Simulation summary

clean AlSb(110), neutral Be atom on Al's site, 1.61 nm² cell; r2SCAN+rVV10; Bader charge of the Be atom (in the top atomic layer): 1.47 e; Bader charge of the Be atom (in the second atomic layer): 1.47 e; Bader charge of the Be atom (in the third atomic layer): 1.47 e; Bader charge of the Be atom (in the fourth atomic layer): 1.48 e; Bader charge of the Be atom (in the sixth atomic layer): 1.48 e
PZT 50/50 (Pb2ZrTiO6) (R3m, rhombohedral), point defect Be_Zr; r²SCAN; Bader charge of the Be atom (defect charge -2): 1.75 e
ordered Ga0.5Al0.5Sb (P-4m2, tetragonal), point defect Be_Ga, chemically ordered alloy; r2SCAN+rVV10; Bader charge of the Be atom (defect charge -1): 1.48 e